Q: What does MACE-MPA-0 (machine-learned potential) give for HfGeSi2N4O2 (space group P1)?
A: The shear modulus (Hill average) is 45.61 GPa, the Young's modulus (Hill average) is 117.3 GPa, the highest zone-centre vibration of the computed cell is 905.1 cm⁻¹, the energy of mixing from GeSiN2O and HfSiN2O in the Cc structure is 30.47 meV/atom, the Poisson's ratio (Hill average) is 0.286 and the longitudinal speed of sound in a polycrystal is 5.722 km/s.

Q: What does DFT (PBE) give for rock-salt YN?
A: The shear modulus (Hill average) is 121.0 GPa, the Young's modulus (Hill average) is 289.7 GPa, the elastic constant C11 is 314.6 GPa, the elastic constant C12 is 81.83 GPa, the elastic constant C44 is 124.2 GPa and the Poisson's ratio (Hill average) is 0.197.

Task: estimate the PET-OMat-S (machine-learned potential) result for the manganese iron germanide MnFeGe4 (space group I422).
Answer: shear modulus (Hill average) 69.82 GPa, Young's modulus (Hill average) 171.5 GPa, elastic constant C11 217.1 GPa, elastic constant C12 34.26 GPa, elastic constant C13 51.66 GPa and elastic constant C33 239.9 GPa

Task: estimate the SevenNet-0+D3(BJ) (machine-learned potential) result for Ga2Al2Sb3As (space group Cm).
Answer: shear modulus (Hill average) 17.69 GPa, Young's modulus (Hill average) 47.71 GPa, highest zone-centre vibration of the computed cell 310.5 cm⁻¹ and energy of mixing from GaAlSb2 and GaAlAs2 in the Cm structure 11.86 meV/atom

Q: What does rigid-ion Morse (force field) give for BaSrSnTiO6 (space group Pmm2) (remark: doubtful)?
A: The shear modulus (Hill average) is 90.86 GPa, the Young's modulus (Hill average) is 229.1 GPa, the highest zone-centre vibration of the computed cell is 751.4 cm⁻¹, the Poisson's ratio (Hill average) is 0.261, the longitudinal speed of sound in a polycrystal is 6.737 km/s and the transverse speed of sound in a polycrystal is 3.832 km/s.

Q: What does MACE-MPA-0 (machine-learned potential) give for In4GaBAl2Sb8 (space group Cm)?
A: The shear modulus (Hill average) is 18.56 GPa, the Young's modulus (Hill average) is 48.99 GPa, the highest zone-centre vibration of the computed cell is 396.6 cm⁻¹ and the energy of mixing from In2GaAlSb4 and In2BAlSb4 in the Pm structure is -1.115 meV/atom.

Task: estimate the SevenNet-0 (machine-learned potential) result for the iron nickel thallium sulfide FeNiTlS2 (space group I-4m2) (remark: not the ground state).
Answer: shear modulus (Hill average) 9.89 GPa, Young's modulus (Hill average) 27.23 GPa, elastic constant C11 76.14 GPa, elastic constant C12 27.76 GPa, elastic constant C13 28.55 GPa and elastic constant C33 35.25 GPa

Q: What does AM05 give for zinc-blende ZnO?
A: The shear modulus (Hill average) is 40.54 GPa, the Young's modulus (Hill average) is 111.0 GPa, the elastic constant C11 is 167.0 GPa, the elastic constant C12 is 128.0 GPa, the elastic constant C44 is 65.80 GPa and the Poisson's ratio (Hill average) is 0.369.
Experimentally, ZnO (P63mc) has a shear modulus of 46 GPa (polycrystal, 298 K) and a Young's modulus of 122 GPa (single crystal). Experimentally, ZnO (wurtzite, P63mc) has a Poisson's ratio of 0.356 (Voigt average from measured single-crystal stiffnesses).

Q: What does SevenNet-l3i5 (machine-learned potential) give for the scandium indium gallium oxide Sc2InGaO6 (space group R3)?
A: The shear modulus (Hill average) is 68.11 GPa, the Young's modulus (Hill average) is 180.5 GPa, the elastic constant C11 is 284.7 GPa, the elastic constant C12 is 147.8 GPa, the elastic constant C13 is 115.0 GPa and the elastic constant C33 is 236.8 GPa.

Q: What does PET-MAD-S 1.6 (machine-learned potential) give for the tantalum niobium carbide Ta2NbC3 (space group Immm)?
A: The shear modulus (Hill average) is 137.8 GPa and the Young's modulus (Hill average) is 347.9 GPa.

Task: estimate the MEAM (force field) result for the Fe-Ni compound Fe3Ni (space group Fm-3m).
Answer: shear modulus (Hill average) 66.15 GPa, Young's modulus (Hill average) 176.0 GPa, Poisson's ratio (Hill average) 0.330, longitudinal speed of sound in a polycrystal 5.694 km/s, transverse speed of sound in a polycrystal 2.866 km/s and elastic Debye temperature 421.9 K

Task: estimate the revPBE+D3(BJ) result for ordered Ge2.5Si0.5N4 (space group I-4).
Answer: shear modulus (Hill average) 107.3 GPa, Young's modulus (Hill average) 270.0 GPa, elastic constant C11 259.9 GPa and elastic constant C12 148.0 GPa

Q: What does SevenNet-0 (machine-learned potential) give for the yttrium niobium oxide YNbO4 (space group P21)?
A: The shear modulus (Hill average) is 62.29 GPa, the Young's modulus (Hill average) is 163.0 GPa, the Poisson's ratio (Hill average) is 0.308, the longitudinal speed of sound in a polycrystal is 6.428 km/s, the transverse speed of sound in a polycrystal is 3.383 km/s and the elastic Debye temperature is 485.3 K.

Task: estimate the MACE-MPA-0+D3(BJ) (machine-learned potential) result for ordered BiBr1.5I1.5 (space group Cm).
Answer: shear modulus (Hill average) 4.49 GPa, Young's modulus (Hill average) 11.25 GPa and Poisson's ratio (Hill average) 0.252

Q: What does SevenNet-l3i5 (machine-learned potential) give for the Ta-Nb-Mo compound Ta2NbMo4 (space group Fmm2)?
A: The shear modulus (Hill average) is 32.20 GPa, the Young's modulus (Hill average) is 92.20 GPa and the Poisson's ratio (Hill average) is 0.432.

Task: estimate the DFT (PBEsol) result for zinc-blende GaAs.
Answer: shear modulus (Hill average) 43.01 GPa, Young's modulus (Hill average) 107.0 GPa, elastic constant C11 109.6 GPa, elastic constant C12 49.62 GPa, elastic constant C44 54.79 GPa and Poisson's ratio (Hill average) 0.244
As measured, it has a shear modulus of 46.6 GPa, a Young's modulus of 124 GPa, a C11 of 119.2 GPa (ZnS type, single crystal, adiabatic), a C12 of 53.4 GPa (cubic, 298 K), a C44 of 59.4 GPa (zinc blende) and a Poisson's ratio of 0.25.

Q: What does MACE-MPA-0 (machine-learned potential) give for Cs2NO8I (space group I-4m2)?
A: The shear modulus (Hill average) is 4.88 GPa, the Young's modulus (Hill average) is 12.74 GPa, the elastic constant C11 is 19.65 GPa, the elastic constant C12 is 6.63 GPa, the elastic constant C13 is 6.75 GPa and the elastic constant C33 is 18.61 GPa.

Task: estimate the DFT (PBE) result for In2PAs (space group I-42d) (remark: doubtful).
Answer: shear modulus (Hill average) 26.31 GPa, Young's modulus (Hill average) 67.82 GPa, elastic constant C11 76.95 GPa, elastic constant C12 41.63 GPa, elastic constant C13 42.02 GPa and elastic constant C33 76.88 GPa

Task: estimate the PBEsol+D3 result for Ga3Al2AsSb4 (space group Imm2).
Answer: shear modulus (Hill average) 32.13 GPa, Young's modulus (Hill average) 81.35 GPa, Poisson's ratio (Hill average) 0.266 and Vickers hardness (empirical estimate) 4.852 GPa

Q: What does DFT (PBEsol) give for Ca2MgP2O8 (space group R-3m)?
A: The shear modulus (Hill average) is 25.86 GPa, the Young's modulus (Hill average) is 72.43 GPa, the elastic constant C11 is 197.7 GPa, the elastic constant C12 is 70.28 GPa, the elastic constant C13 is 73.74 GPa and the elastic constant C33 is 271.0 GPa.

Q: What does SevenNet-l3i5 (machine-learned potential) give for the Ag-In-Cu-Sn compound AgInCuSn (space group Pmn21)?
A: The shear modulus (Hill average) is 6.39 GPa, the Young's modulus (Hill average) is 18.50 GPa, the Poisson's ratio (Hill average) is 0.448, the longitudinal speed of sound in a polycrystal is 2.904 km/s, the transverse speed of sound in a polycrystal is 0.894 km/s and the elastic Debye temperature is 109.8 K.

Task: estimate the MACE-MPA-0 (machine-learned potential) result for the cobalt nickel ruthenium silicide Co2NiRuSi8 (space group Pmm2).
Answer: shear modulus (Hill average) 39.75 GPa, Young's modulus (Hill average) 110.9 GPa and highest zone-centre vibration of the computed cell 376.2 cm⁻¹

Task: estimate the SevenNet-0 (machine-learned potential) result for fergusonite LaNbO4 (space group C2/c) (remark: doubtful: this method may have relaxed the cell to another structure than the given one).
Answer: shear modulus (Hill average) 29.04 GPa and Young's modulus (Hill average) 79.80 GPa

Task: estimate the GFN1-xTB (tight binding) result for Ga4Al2As3P3 (space group P1).
Answer: shear modulus (Hill average) 34.27 GPa, Young's modulus (Hill average) 86.71 GPa, highest zone-centre vibration of the computed cell 388.9 cm⁻¹, energy of mixing from Ga2AlP3 and Ga2AlAs3 in the Cc structure -23.61 meV/atom, Poisson's ratio (Hill average) 0.265 and Vickers hardness (empirical estimate) 5.175 GPa